Computed values

Calculations on ThFe3Al2 [Cmmm] with r2SCAN with spin-orbit coupling in second variation yield an orbital moment of the most magnetic atom in r2SCAN of 0.055 μB.
With DFT (r2SCAN), we obtain for ZnPt3O4 (zinc platinum oxide) [Cmmm] (without spin polarization) a bulk modulus of 188 GPa.
With DFT-PBEsol, we obtain for MnSn2F6 (manganese tin fluoride) [P21/c] a volume of 18.0 Å³/atom.
Calculations on BaY3H6 (barium yttrium hydride) [P4mm] with DFT (r2SCAN) yield a formation energy of -0.67 eV/atom.
With DFT (r2SCAN), we obtain for K2GdReH6 (potassium gadolinium rhenium hydride) [Fm-3m] a formation energy of -0.11 eV/atom.
Calculations on LiCoN (lithium cobalt nitride) [Pnma] (double counting: following, kelvin: 600) with PBEsol+DMFT at 600 K, paramagnetic yield a paramagnet's gap by DMFT of 0.0 eV, a mass enhancement by DMFT of 1.5, an electronic heat capacity coefficient γ by DMFT, per formula unit of 6.3 mJ/(mol K²), a paramagnet's largest lasting local moment along one axis by DMFT of 0.3 μB and a largest instantaneous local moment along one axis by DMFT of 1.60 μB.
Calculations on Cs2Co2O5 [R-3m] with r2SCAN+U yield a largest atomic moment of 2.74 μB, a magnetisation of 0.00 T and a lead of parallel spins over the best other order of -438.7 meV per magnetic atom.
Calculations on RbCu3S3 (rubidium copper sulfide) [Pm-3n] with DFT (r2SCAN) yield a density of 4.57 g/cm³, a cohesive energy of 3.64 eV/atom and a states at Fermi level of 0.626 per eV per atom.
With DFT (r2SCAN), we obtain for SrAgP [P-6m2] a formation energy of -0.84 eV/atom.
With DFT (r2SCAN), we obtain for Ni4SiAs [Pmn21] a volume of 11.7 Å³/atom.
With hybrid DFT (HSE06), we obtain for CsAcF4 (cesium actinium fluoride) [R-3m] a calculated band gap of 7.89 eV.
Calculations on yttria [R-3c] with DFT (r2SCAN) yield a density of 5.15 g/cm³, an energy above competing phases of 50 meV/atom and a cohesive energy of 7.17 eV/atom. When Y2O3 (cubic, Ia-3) is measured, the density is 5 g/cm³ (theoretical density, X-ray and pycnometer) and the cohesive energy is 7.27 eV per atom (atomization enthalpy at 298 K, thermochemical cycle).